First-principles data

According to r2SCAN+rVV10, a single layer of SnS-type SnTe (uniform polarization reversal at fixed lattice, s is the path length over all atoms) (remark: not checked against measurements) has an energy change from the start of the path to s = 0.06 Å of 1.8 meV per 4-atom cell, an energy change from the start of the path to s = 0.12 Å of 5.7 meV per 4-atom cell, an energy change from the start of the path to s = 0.18 Å of 8.6 meV per 4-atom cell, an energy change from the start of the path to s = 0.23 Å of 10.4 meV per 4-atom cell and an energy change from the start of the path to s = 0.29 Å of 10.7 meV per 4-atom cell.